Calculated properties

[ωB97X-D3(BJ)] gaseous WOBr3, name: tribromooxotungsten: largest Br-W-O angle = 117 degrees